First-principles data

Calculations on Ta2NbGe (#63) with r²SCAN yield a N(E_F) of 0.46 per eV per atom.

Calculations on Ba8RhPdAu2 (#10) with r²SCAN yield a N(E_F) of 0.47 per eV per atom.

With r²SCAN, we obtain for Sc3Zr2Al3 (#71) a N(E_F) of 0.77 per eV per atom.

Calculations on RbLuCuSe3 (#63) with r2SCAN+rVV10 yield a N(E_F) of 0.72 per eV per atom.

With r²SCAN, we obtain for AuZn4 (#87) a N(E_F) of 0.23 per eV per atom.

With r²SCAN, we obtain for VCr2 (Cmcm) a N(E_F) of 0.68 per eV per atom.

Calculations on Nb8C3N2 (#12) with r²SCAN yield a N(E_F) of 0.33 per eV per atom.

Calculations on SrLa2Rh (#160) with r²SCAN yield a N(E_F) of 0.56 per eV per atom.

Calculations on TbAuGe (P63mc) with r²SCAN yield a N(E_F) of 0.13 per eV per atom.

With r²SCAN, we obtain for Mg3Pt2Ge2 (Pbcm) a N(E_F) of 0.22 per eV per atom.

Calculations on Ag5SeF2 (Cm) with r²SCAN yield a N(E_F) of 0.20 per eV per atom.

Calculations on Dy3Os (#62) with r²SCAN yield a N(E_F) of 0.63 per eV per atom.

Calculations on Ta4MoOSe9 (#160) with r2SCAN+rVV10 yield a N(E_F) of 0.43 per eV per atom.

With r²SCAN, we obtain for Sc3CoIr2 (#164) a N(E_F) of 0.27 per eV per atom.

With r2SCAN+U+rVV10, we obtain for W2NI8 (#2) a N(E_F) of 0.24 per eV per atom.

Calculations on MgCo6AsP3 (#38) with r²SCAN yield a N(E_F) of 0.40 per eV per atom.

Calculations on AgAu3In (P21/m) with r²SCAN yield a N(E_F) of 0.28 per eV per atom.

Calculations on HfCu2Au8 (#12) with r²SCAN yield a N(E_F) of 0.24 per eV per atom.

Calculations on YCo2In (Pmma) with r²SCAN yield a N(E_F) of 0.55 per eV per atom.

Calculations on CaRhSi4 (#12) with r²SCAN yield a N(E_F) of 0.30 per eV per atom.

Calculations on Ba2Au2Al6Si3 (#107) with r²SCAN yield a N(E_F) of 0.33 per eV per atom.

Calculations on Y4Cu2ZnAl (R-3m) with r²SCAN yield a N(E_F) of 0.68 per eV per atom.

With r2SCAN+rVV10, we obtain for RbGdAgTe3 (#63) a N(E_F) of 0.62 per eV per atom.

With r²SCAN, we obtain for Ba3Mn2S7 (#139) a N(E_F) of 0.38 per eV per atom.